Q: What does transition-state theory on rev-vdW-DF2//r²SCAN+rVV10 give for the reaction AsH3(g) → AsH2* + H* (dissociative adsorption) at the two atoms of one dimer (bare Si and bare Si) on 2×1 reconstruction of the clean Si(001) surface (2.36 nm² surface cell) (remark: r2SCAN+rVV10 missed its lab check on barriers)?
A: The log₁₀ of the first-order rate constant for reaction from the adsorbed state, in s⁻¹, at 800 °C is 10.4 and the log₁₀ of the first-order rate constant for reaction from the adsorbed state, in s⁻¹, at 1000 °C is 10.8.

Task: estimate the transition-state theory on rev-vdW-DF2//r²SCAN+rVV10 result for the reaction BCl* → B* + Cl* (decomposition of an adsorbed fragment; the group's Cl moves to a surface Ge atom that is three or more bonds from its site) bridging neighbouring atoms of two dimers in one row (Ge and Ge) on otherwise clean Si(001)-(2×1) with a Ge top layer (2.36 nm² surface cell) (remark: r2SCAN+rVV10 missed its lab check on barriers; the surface rearranged as it relaxed).
Answer: log10(k/s⁻¹) at 400 °C 4.8, log10(k/s⁻¹) at 600 °C 6.7, log10(k/s⁻¹) at 800 °C 7.9 and log10(k/s⁻¹) at 1000 °C 8.7

Task: estimate the transition-state theory on HSE06-D3(BJ)//r²SCAN+rVV10 with a CCSD(T) cluster correction result for the reaction O-H* + SiHCl3 → O-SiCl3* + H2 (first ligand exchange) on hydroxylated α-cristobalite SiO2(101) (single silanols, 4.9 OH/nm²) (1.63 nm² supercell) (remark: r2SCAN+rVV10 missed its lab check on barriers).
Answer: log10 of the first-order rate constant in s⁻¹ for barrier crossing from the adsorbed state at 300 °C -2.1 and log10 of the first-order rate constant in s⁻¹ for barrier crossing from the adsorbed state at 400 °C 0.0